Computed values

Ba₃Ca(110) surface (P4/mmm), 13.5 Å thick layer by HSE06 -> work function 2.42 eV
RhTeBr (P2₁/m), sheet, 1L by EV93 (remark: doubtful) -> hole mass (harmonic mean over directions) 0.883 m_e